Simulation summary

Mo2RhCu (space group P4/mmm), on the lattice of Mo2RhPt
functional: r²SCAN
electronic density of states near the Fermi level (within about 0.2 eV): 1.034 states/eV per atom
mean carrier speed at the Fermi energy: 3.552 10⁵ m/s

ordered BeSe0.5Te0.5 (space group I-42d, No. 122), biaxially strained by +2.25% in the (100) plane, cell otherwise fixed
functional: PBEsol
E_strained − E_unstrained: 9.329 meV per atom
⟨σ∥⟩ (tension positive): 3.281 GPa

ordered YTe0.5S0.5 (space group R-3m, No. 166)
functional: r²SCAN+rVV10+SOC
electronic density of states near the Fermi level (within about 0.2 eV): 0.330 states/eV per atom
mean carrier speed at the Fermi energy: 3.857 10⁵ m/s

Mg2La2Pd (space group I4/mmm), +3% biaxial strain in the (001) plane, other dimensions held
functional: PBEsol
E_strained − E_unstrained: 13.38 meV per atom
⟨σ∥⟩ (tension positive): 2.589 GPa

Zn2PdHf (space group P4/mmm, No. 123)
functional: r²SCAN
volume: 16 A^3/atom

CuRu2Co (space group P4/mmm, No. 123)
functional: r²SCAN+rVV10
electronic density of states near the Fermi level (within about 0.4 eV): 1.151 states/eV per atom
spin polarization around the Fermi energy: 3.76 %
maximum site-projected spin moment: 1.406 μB

Sn3In3Sr2BaH3 (space group R3, No. 146)
functional: MACE-MPA-0 (machine-learned potential)
volume: 25 A^3/atom

Ca3AsF3 (space group P2_1/m, No. 11)
functional: BLYP
remark: doubtful
mh* (harmonic average over directions): 0.876 m_e

GaRhCuTi (space group F-43m, No. 216)
functional: HSE06
volume: 14 A^3/atom

AlInBAs3 (space group P3m1, No. 156)
functional: HSE06
elastic constant C44: 38.46 GPa
ν_VRH: 0.264
empirically predicted hardness HV: 6.447 GPa
polycrystalline longitudinal sound velocity: 5.234 km/s
vt (polycrystal): 2.965 km/s
ΘD (elastic): 353.0 K

Ga5N2AsSb2 (space group Cm, No. 8)
functional: HSE06
electronic density of states near the Fermi level (within about 0.2 eV): 0.077 states/eV per atom

Nb2MoPt (space group Fm-3m)
functional: HSE06
volume: 16 A^3/atom

PdPtEu4 (space group C2/m, No. 12)
functional: PBEsol
density: 7.851 g/cm3
mean nearest-neighbor separation: 2.863 Å
a-axis lattice constant: 14.80 Å
lattice parameter b: 4.144 Å
lattice parameter c: 7.171 Å
interaxial angle β in the conventional cell: 119.0 °

NbCsCl6 (space group R-3, No. 148), under 6 GPa
functional: PET-MAD-S 1.6 (machine-learned potential)
volume: 24 A^3/atom

SnAs3 (space group Pmm2, No. 25)
functional: PET-MAD-S 1.6 (machine-learned potential)
highest zone-center phonon frequency of the computed cell: 215.4 cm⁻¹

Ga2InAlS4Se2 (space group P1, No. 1)
functional: HSE06
calculated band gap: 1.7 eV